Task: estimate the mBEEF result for Pb2FeMoO6 (space group Fm-3m).
Answer: net magnetic moment 0.4 μB/atom

Q: What does r²SCAN-L give for TiCu2Pt (space group P4/mmm, No. 123)?
A: The net magnetic moment is 0.2 μB/atom.